Simulation summary

When a H–vacancy defect pair (H_i–V_O) in monoclinic ZrO2 (P21/c, no. 14) (charge state -2, total spin 1/2, O site with CN = 4 (avg. O–Zr 2.21 Å), point group ≈ C1) is calculated with PBEsol on HSE06 geometries, the net spin on all the H atoms is 0.02 electrons, the net spin on all the O atoms is 0.28 electrons and the net spin on all the Zr atoms is 0.71 electrons.

When a H–vacancy defect pair (H_i–V_N) in sinoite (Si2N2O) (defect charge -1, electron spin 1/2, point symmetry ~C1) is calculated with r²SCAN on HSE06 geometries (remark: this charge is never the stable one), the net spin on all the H atoms is 0.12 electrons, the net spin on all the N atoms is 0.20 electrons, the net spin on all the O atoms is 0.06 electrons and the net spin on all the Si atoms is 0.63 electrons.

When N on O's site next to interstitial H in monoclinic HfO2 (P21/c) (charge +1, spin 1/2, on the O site with 3 Hf at a mean 2.08 Å, about C1 symmetry) is calculated with r²SCAN on HSE06 geometries (remark: this charge is never the stable one), the net spin on all the H atoms is 0.04 electrons, the net spin on all the Hf atoms is 0.00 electrons, the net spin on all the N atoms is 0.69 electrons and the net spin on all the O atoms is 0.27 electrons.

When a H–Mg defect pair (H_i–Mg_Si) in alpha-quartz SiO2 (P3221, no. 154) (defect charge 0, electron spin 1/2, point symmetry ~C1) is calculated with PBEsol on HSE06 geometries, the net spin on all the H atoms is 0.00 electrons, the net spin on all the Mg atoms is -0.01 electrons, the net spin on all the O atoms is 1.00 electrons and the net spin on all the Si atoms is 0.00 electrons.